AgFeSnSe4 [Imma, orthorhombic], ε_biax = +1% in the (001) plane by PBEsol => near-Fermi-level density of states (DOS, window half-width ≈ 0.4 eV) 0.633 states/eV per atom, electron spin polarization in an energy window around EF -48.07 %, highest spin magnetic moment among all atomic sites 0.900 μB, E_strain 0.957 meV/atom, average in-plane stress (tensile positive) 0.753 GPa
Sc2NiPd [P4/mmm, tetragonal] by PBEsol => near-Fermi-level density of states (DOS, window half-width ≈ 0.4 eV) 0.715 states/eV per atom
HfTi2Cu4Si4 [Imm2, orthorhombic], ε_biax = -0.5% in the (010) plane by PBEsol => near-Fermi-level density of states (DOS, window half-width ≈ 0.4 eV) 0.511 states/eV per atom, E_strain 0.866 meV/atom, average in-plane stress (tensile positive) -1.477 GPa
NpSi3 [P4/mmm, tetragonal] by WC => near-Fermi-level density of states (DOS, window half-width ≈ 0.4 eV) 1.124 states/eV per atom, highest spin magnetic moment among all atomic sites 2.331 μB
CoPt2Ni9 [P-3m1, trigonal] by r²SCAN => near-Fermi-level density of states (DOS, window half-width ≈ 0.4 eV) 0.907 states/eV per atom, electron spin polarization in an energy window around EF -66.27 %, highest spin magnetic moment among all atomic sites 2.008 μB
RuPtNi4Si6 [Pmm2, orthorhombic] by OFR2 => near-Fermi-level density of states (DOS, window half-width ≈ 0.4 eV) 0.248 states/eV per atom
Mo5Ge3 [I4/mcm, tetragonal], +1.5% strain along the [001] axis, no transverse cell relaxation by PBEsol => near-Fermi-level density of states (DOS, window half-width ≈ 0.4 eV) 0.701 states/eV per atom, E_strain 3.813 meV/atom, σ_uniaxial (tensile > 0) 5.306 GPa
Ti5Ru6 [Immm, orthorhombic], ε_biax = -1% in the (100) plane by v2-sregTM => near-Fermi-level density of states (DOS, window half-width ≈ 0.4 eV) 0.686 states/eV per atom
TaPt6Ga [Amm2, orthorhombic] by OFR2 => near-Fermi-level density of states (DOS, window half-width ≈ 0.4 eV) 0.316 states/eV per atom
PtNiGe2 [Pm], +1.2% biaxial strain in the (100) plane by r²SCAN => near-Fermi-level density of states (DOS, window half-width ≈ 0.4 eV) 0.296 states/eV per atom, E_strain 2.907 meV/atom, average in-plane stress (tensile positive) 2.636 GPa
Ge3Sn8C [P3m1, trigonal], ε_biax = +3% in the (0001) plane by HSE06 => near-Fermi-level density of states (DOS, window half-width ≈ 0.4 eV) 0.105 states/eV per atom
CoNi4Cu4In3 [P3m1, trigonal], under 3 GPa by PBEsol => near-Fermi-level density of states (DOS, window half-width ≈ 0.4 eV) 0.704 states/eV per atom, electron spin polarization in an energy window around EF -35.39 %, highest spin magnetic moment among all atomic sites 1.633 μB
TiPtO4 [Imm2, orthorhombic] by rev-vdW-DF2 => near-Fermi-level density of states (DOS, window half-width ≈ 0.4 eV) 0.168 states/eV per atom
NiTa2H12 [P-1] by r2SCAN+rVV10 => near-Fermi-level density of states (DOS, window half-width ≈ 0.4 eV) 0.161 states/eV per atom
BaZnGa2Ge [F222, orthorhombic], ordered F222 structure by optB88-vdW => near-Fermi-level density of states (DOS, window half-width ≈ 0.4 eV) 0.324 states/eV per atom
Fe13Ga3 [Amm2, orthorhombic], under 10 GPa by PBEsol => near-Fermi-level density of states (DOS, window half-width ≈ 0.4 eV) 0.943 states/eV per atom, electron spin polarization in an energy window around EF -11.17 %, highest spin magnetic moment among all atomic sites 2.259 μB
MoNbSeTe3 [P3m1], on the lattice of MoVSeTe3 by HSE06 => near-Fermi-level density of states (DOS, window half-width ≈ 0.4 eV) 0.182 states/eV per atom, electron spin polarization in an energy window around EF -31.59 %, highest spin magnetic moment among all atomic sites 0.674 μB
Rh6PdCu [C2] by HSE06 => near-Fermi-level density of states (DOS, window half-width ≈ 0.4 eV) 0.888 states/eV per atom
BaPd4O8 [R-3m, rhombohedral] by v2-sregTM => near-Fermi-level density of states (DOS, window half-width ≈ 0.4 eV) 0.813 states/eV per atom
Fe2Cr3S8 [R3m, rhombohedral] by LAK => near-Fermi-level density of states (DOS, window half-width ≈ 0.4 eV) 0.352 states/eV per atom, electron spin polarization in an energy window around EF 36.69 %, highest spin magnetic moment among all atomic sites 3.527 μB
MnCo2Al [Pm-3m, cubic] by mBEEF (remark: doubtful: the average over energy may be far from the value at the Fermi level itself, and can even change the other way) => near-Fermi-level density of states (DOS, window half-width ≈ 0.4 eV) 0.752 states/eV per atom
Hf9Ni11 [I4/m, tetragonal] by r2SCAN+SOC => near-Fermi-level density of states (DOS, window half-width ≈ 0.4 eV) 0.602 states/eV per atom
Ti3C2As [P63/mmc], -3% biaxial strain in the (10-10) plane by r2SCAN+D3(BJ) => near-Fermi-level density of states (DOS, window half-width ≈ 0.4 eV) 0.351 states/eV per atom, E_strain 24.45 meV/atom, average in-plane stress (tensile positive) -12.19 GPa
CaLa3Rh2Si2 [P1, triclinic] by HSE06 => near-Fermi-level density of states (DOS, window half-width ≈ 0.4 eV) 0.533 states/eV per atom